Q: What does DFT-PBEsol give for FeCoNi₂ (space group Pmma) (under biaxial strain of +1.6% in the (001) plane)?
A: The longest distance from Co to its first shell of neighbours is 2.499 Å and the strain normal to the (001) plane is -0.988 %.

Q: What does PET-OMat-S (machine-learned potential) give for In₂PtBi₂ (space group C2/c)?
A: The bulk modulus is 54 GPa.

Q: What does PET-OMAD-S+D3(BJ) (machine-learned potential) give for InGa3Se2S2 (space group P3m1)?
A: The volume is 22.7 Å³ per atom.

Task: estimate the SevenNet-0 (machine-learned potential) result for Cu₂CdO₄ (space group R3m) (remark: without LO-TO splitting).
Answer: highest zone-center phonon 555 cm⁻¹

Q: What does r2SCAN+D3(BJ) give for ordered Zr₀.₅Ti₀.₅I₄ (space group C2) (under biaxial strain of -0.5% in the (100) plane)?
A: The lattice constant a is 13.56 Å, the lattice constant b is 8.234 Å, the lattice constant c is 6.986 Å, the density is 4.915 g/cm³, the mean distance to the nearest neighbour is 2.716 Å and the shortest distance from I to its first shell of neighbours is 2.574 Å.

Q: What does DFT (LDA) give for GaAlB₂N₄ (space group Pmm2)?
A: The calculated smallest direct gap is 2.698 eV.

Task: estimate the DFT-PBEsol result for CaCo₂Zn₉ (space group P6/mmm) (remark: doubtful: the average over energy may be far from the value at the Fermi level itself, and can even change the other way).
Answer: density of states within about 0.4 eV of the Fermi level 0.537 states/eV per atom

Q: What does DFT-PBEsol give for ordered W₀.₂₅Mo₀.₇₅N (space group Fmm2) (-0.8% uniaxial strain parallel to [010])?
A: The lattice constant a is 5.689 Å, the lattice constant b is 5.647 Å, the lattice constant c is 9.884 Å, the density is 11.04 g/cm³, the mean distance to the nearest neighbour is 2.154 Å and the shortest distance from Mo to its first shell of neighbours is 2.147 Å.